Simulation summary

Calculations on gaseous MgCl (name: magnesium monochloride) with ωB97M-V//ωB97X-D3(BJ) yield a weight of Mg-centered 3s orbitals in the vertical-ionization hole orbital of 76 %, a weight of Cl-centered 3p orbitals in the vertical-ionization hole orbital of 12 %, an ionized-orbital character not attributable to occupied free-atom shells (vertical ionization) of 10 % and an RMS radius of the vertically ionized orbital of 1.9 Å.